Simulation summary

compound & symmetry & system & theory & remark & result \\
\hline
anticotunnite Cs$_{2}$S & - & (001) facet, 15.4 Å thick & PBEsol & - & E$_{vac}$ − E$_{CBM}$ 1.00 eV \\
CaCuAl & - & film, in (100) orientation,, slab thickness of about 14 Å, indexed in the ordered cell, Cu atoms nearest the surface replaced with Ag & LDA & - & calculated bandgap 0.00 eV \\
Ag$_{2}$In & Pnma, no. 62 & (100) facet, 11.9 Å thick & HSE06 & - & calculated bandgap 0.00 eV \\
U2PtC2 & I4/mmm & (110) surface, 9.8 Å film & r2SCAN & doubtful: it includes the strain energy of another functional's geometry & surface formation energy 1.36 J m-2 \\